First-principles data

Q: What does PBEsol give for CoMoEuP2 (I-4m2, No. 119)?
A: The elastic constant C13 is 65.66 GPa, the elastic constant C33 is 79.47 GPa, the elastic constant C44 is 71.87 GPa, the largest spin moment on one atom is 6.695 μB, the Poisson's ratio (Hill average) is 0.234 and the longitudinal speed of sound in a polycrystal is 4.695 km/s.

Q: What does MS2 give for Al4Ni2ScCa (Amm2, No. 38) (fixed YScNi2Al4 cell)?
A: The theoretical band gap is 0.0 eV.